Computed values

CuGaI4 (Pc) by HSE06 hybrid DFT => calculated E$_{g}$^dir 2.95 eV
LuSF (P4/nmm, tetragonal) by HSE06 hybrid DFT => calculated E$_{g}$^dir 2.35 eV
SrPbMoO$_{5}$ (C2/m, monoclinic) by r2SCAN meta-GGA => calculated E$_{g}$^dir 2.50 eV
HgPdF$_{4}$ (I4/mcm, tetragonal) by HSE06 hybrid DFT => calculated E$_{g}$^dir 2.32 eV
Cs$_{3}$Cr$_{4}$O$_{12}$ (R3, rhombohedral) by r2SCAN meta-GGA => calculated E$_{g}$^dir 1.46 eV
AgAsSe$_{2}$ (R3m, rhombohedral) by HSE06 hybrid DFT => calculated E$_{g}$^dir 1.23 eV [experiment: AgAsSe2 (rocksalt (B1), Fm-3m): band gap 0.9 eV]
K4WO4Te (Cm) by HSE06 hybrid DFT => calculated E$_{g}$^dir 3.04 eV
Cs2TiSiS5 (P-1) by HSE06 hybrid DFT => calculated E$_{g}$^dir 2.25 eV
CsMnF$_{4}$ (P$\bar{6}$2m, hexagonal) by r2SCAN+U => calculated E$_{g}$^dir 1.53 eV
CsLuSn$_{2}$Se$_{6}$ (P1, triclinic) by HSEsol => calculated E$_{g}$^dir 2.75 eV, density 5.15 g/cm³
y-yttrium disilicate by HSE06 hybrid DFT => calculated E$_{g}$^dir 7.18 eV
silver hexacyanocobaltate (Ag$_{3}$Co(CN)$_{6}$) (P$\bar{3}$1m, trigonal) by HSE06 hybrid DFT => calculated E$_{g}$^dir 4.98 eV
Ca$_{2}$NI (P6$_{3}$/mmc, hexagonal) by r2SCAN+rVV10 => calculated E$_{g}$^dir 2.81 eV
Ni$_{6}$SeO$_{8}$ (Fm$\bar{3}$m, cubic) by r2SCAN+U => calculated E$_{g}$^dir 1.86 eV
Na$_{2}$La$_{2}$O$_{2}$I$_{5}$ (C2/m, monoclinic) by HSE06 hybrid DFT => calculated E$_{g}$^dir 2.78 eV
KAgPtF$_{6}$ (F$\bar{4}$3m, cubic) by r2SCAN meta-GGA => calculated E$_{g}$^dir 3.10 eV